Computed values

compound, space group, method, remark, highest zone-center phonon frequency [cm-1]
PtRhNiAl3, No. 99, SevenNet-l3i5 (machine-learned potential), without LO-TO splitting, 358
Ag4TiGeSe2Te4, Cm, PET-MAD-S 1.6 (machine-learned potential), without LO-TO splitting, 281